Computed values

the gas-phase dissociative electron attachment e⁻ + Nb(NEt2)2 → Nb(NEt2)⁻ + NEt2 was studied in r²SCAN-D4//ωB97X-D3(BJ) (remark: not checked against measurements), where its thermochemical threshold energy at 0 K equals 3.13 eV.

N interstitial at the perfect screw (0°) dislocation in Si [#227] (Burgers vector 1/2⟨110⟩, line along ⟨110⟩, core structure: glide set, reconstructed with a double period, one defect per 15.4 Å of line) was studied in DFT-r2SCAN (remark: this method missed its lab check), where its binding energy to the dislocation (positive if they attract, Fermi level 0.21 eV above the valence band) equals 1.91 eV and its binding energy to the dislocation (positive if they attract, Fermi level 0.57 eV above the valence band) equals 2.00 eV.

Within PBEsol on r²SCAN geometries, interstitial O at the coherent twin boundary on (112) in Nb [Im-3m] (after sliding sideways from the ideal structure) (remark: not checked against measurements; may be too low, as whole planes slid; may not be converged with the cell's size) is found to have a segregation energy (on the lowest site in the fault, negative if bound) of 0.162 eV.

Within HSE06 ΔSCF on r²SCAN geometries, an O atom (neighbours Zn at 1.99 Å (which has 4 O), In at 2.06 Å (5 O), In at 2.18 Å (6 O); 2.84 Å from the defect) at an O vacancy holding one H (charge -1; as H on metal; the missing O was bonded to 2 In and 2 Zn; nearest metals Zn at 1.5 Å, In at 2.1 Å, In at 2.2 Å, Zn at 2.4 Å and In at 3.4 Å) in amorphous In-Ga-Zn-O (In:Ga:Zn = 2:1:1) (remark: not checked against measurements; a learned potential made the glass; it may ionize in a larger cell; metals trap two of the electrons, and in HSE06 such forms are almost never as stable as charge +1; without the cell's charged background, about 0.2 eV higher per unit of positive charge) is found to have a core-level O 1s binding-energy shift (relative to its element's mean in the defect-free film) of -0.92 eV.

Within harmonic transition-state theory on RPBE//rev-vdW-DF2, the reaction Ti(CH3CH(CH3)OH)(CH3CH(CH3)O)3N* → Ti(CH3CH(CH3)O)3N* + CH3CH(CH3)OH* on N/Ti-terminated TiN(100) is found to have a log10 of the forward rate constant in s⁻¹ (200 °C) of 11.7, a log10 of the forward rate constant in s⁻¹ (300 °C) of 12.0, a log10 of the forward rate constant in s⁻¹ (400 °C) of 12.3 and a log10 of the backward rate constant in s⁻¹ (300 °C, per site at unit coverages) of 9.2.

Within harmonic transition-state theory on r²SCAN+rVV10//rev-vdW-DF2, the elementary step C2H2_ad → 2 CH_ad on Rh(111) with a B precoverage of 23.8 × 10¹⁴ atoms/cm² (1.01 nm² cell) (remark: the same calculation in rev-vdW-DF2 missed its lab check on clean surfaces' barriers; the layer has a lower arrangement that the search missed; the surface itself rearranges; counts from the reactant's rearranged layer; the top may be too high, as its layer is in a higher form than the reactant's; the slab's lower magnetic state isn't used) is found to have a log10 of the reaction probability per collision from the gas (300 °C) of 0.0.

Within transition-state theory on r²SCAN+rVV10, NH3 adsorbed on a full inhibitor layer of aniline (bound by aniline → C6H6N* + ½ H2; 2.0 per nm²) on clean tungsten (110) surface (1.48 nm² cell) (remark: this method missed its lab check on layers' densities and losses; the reference surface relaxed to a lower form) is found to have a Arrhenius activation energy of molecular desorption (250 °C) of 0.66 eV, a log10 of the prefactor of molecular desorption in s⁻¹ (250 °C) of 16.5, a log10 of the rate constant of molecular desorption in s⁻¹ (150 °C) of 8.7, a log10 of the rate constant of molecular desorption in s⁻¹ (250 °C) of 10.2, a log10 of the rate constant of molecular desorption in s⁻¹ (350 °C) of 11.2 and a log10 of the rate constant of molecular desorption in s⁻¹ (450 °C) of 11.9.

Within rev-vdW-DF2, MoOCl4(a) + Si(a) → MoOCl3(a) + SiCl(a) on tetragonal MoSi2(112) (Si-terminated) (remark: this method missed its lab check; the surface itself rearranges) is found to have an activation barrier from the separately adsorbed reactants of 0.66 eV.

Within DFT (LDA), HfO2, polar orthorhombic phase (Pca21) ((001) film at 0% biaxial strain) (remark: not checked against measurements) is found to have a mean static permittivity (at fixed strain) of 21.1, a static permittivity normal to the film (at fixed strain) of 20.9, a mean optical permittivity of 5.16, a static permittivity along the long axis a (at fixed strain) of 19.0, a static permittivity along b (at fixed strain) of 23.5 and a static permittivity along the polar axis c (at fixed strain) of 20.9.

Within r²SCAN ΔSCF, an In atom (with a share of the trapped electrons; neighbours O at 2.13, 2.19, 2.20 and 2.31 Å; nearest metal Zn at 2.52 Å; 3.7 Å from the defect) at an O vacancy holding one H (charge -1; as H on metal; the missing O was bonded to 1 In, 2 Ga and 1 Zn; nearest metals Ga at 1.8 Å, In at 2.5 Å, Ga at 2.5 Å, Zn at 2.7 Å and Zn at 2.9 Å) in underdense amorphous InGaZnO4 of density 5.53 g/cm³ (remark: not checked against measurements; a learned potential made the glass; it may ionize in a larger cell; metals trap two of the electrons, and in HSE06 such forms are almost never as stable as charge +1; includes a lasting rearrangement of the glass; without the cell's charged background, about 0.2 eV higher per unit of positive charge) is found to have a core-level In 3d binding-energy shift (relative to its element's mean in the defect-free film) of -1.20 eV.

Ni_Al in CuAl2(001) (θ phase, Al termination, depth 2.3 Å) was studied in rev-vdW-DF2, where its height of Ni above the clean surface's top atoms equals -2.57 Å, its displacement of Ni from the lattice site equals 0.37 Å, its distance from Ni to the nearest Al equals 2.43 Å, its distance from Ni to the nearest Cu equals 2.58 Å, its Bader charge of Ni equals -0.89 e and its largest displacement of a host atom equals 0.45 Å.

Within DFT-HSE06, interstitial H near the interface of amorphous Al2O3 on amorphous InGa3Zn2O8 (0.6 Å into the amorphous InGa3Zn2O8 from interface 1, bonded to 1 O at charge +1, bonded to 1 Zn at charge -1) (remark: one site in one model; one charge is only metastable; its depth differs with its charge; this method missed its lab check) is found to have a transition level above valence band of amorphous InGa3Zn2O8 (+1/0) of 5.65 eV, a transition level below conduction band of amorphous InGa3Zn2O8 (+1/0) of -2.79 eV, a transition level above valence band of amorphous Al2O3 (+1/0) of 5.39 eV and a transition level below conduction band of amorphous Al2O3 (+1/0) of 0.05 eV.

H adatom on Mo(110) precovered with 7.1 CO per nm² (1.12 nm² cell) was studied in rev-vdW-DF2 (remark: this method missed its lab check on clean surfaces), where its formation energy (against H2(g)) equals -0.54 eV and its change in adsorption energy from the clean surface (positive if weaker) equals 0.17 eV.

Within r²SCAN+rVV10 with PBEsol's Born charges and ε∞, Ca2TiO4 [#61] (remark: this method missed its lab check) is found to have a static dielectric constant (at 0 K) of 55.0.

Al-doped rutile TiO2 with 2 Al replacing Ti and 1 O vacancy per 16 formula units (lowest arrangement found, (101) film clamped to the lattice of IrO2, space group Cm, the ideal rutile cell's axes, single domain at 0 K and fixed strain) was studied in r²SCAN+rVV10 with PBEsol's Born charges and ε∞ (remark: this method missed its lab check; the rutile cell can't hold a distortion that may lower it; a very soft mode makes the permittivity uncertain normal to the film; functionals give different space groups; for one orientation of the dopants; the cell is polar, so this may be a frozen ferroelectric's response; undoped rutile TiO2 comes out much too soft), where its mean static permittivity equals 251, its static permittivity normal to the film equals 444, its static permittivity along a equals 91.3, its static permittivity along b equals 77.4 and its static permittivity along c equals 580.

Within DFT-HSE06, a Se-for-N substitution (SeN) in beta-Si3N4 [#176] (on the N site with 3 Si neighbours at a mean 1.73 Å, net spin 1 μB at charge 0 and 0 μB at charge -1) (remark: one charge is never the lowest (negative U); such barriers missed their lab check, and real ones can be far lower) is found to have a classical capture barrier from the configuration-coordinate curves (electron capture at charge 0) of 0.13 eV, a Marcus capture barrier (electron capture at charge 0) of 0.15 eV and a Marcus capture barrier (hole capture at charge -1) of 0.95 eV.